Simulation summary

- InGaAsBi in No. 8: MACE-MPA-0 (machine-learned potential) lowest optical phonon at the zone centre (negative if imaginary) 32.71 cm⁻¹
- BN, two-dimensional (2D) nanosheet, +2.4% biaxial strain in its plane: PW91 lowest optical phonon at the zone centre (negative if imaginary) 813.3 cm⁻¹